Simulation summary

We ran r2SCAN on orthorhombic Y2Si2CN6 in Immm (remark: doubtful: the cell and its end members may not have kept one structure) and found that its mixing enthalpy with respect to C2/m Y2C3N6 and C2/m Y2Si3N6 is 237.9 meV per atom.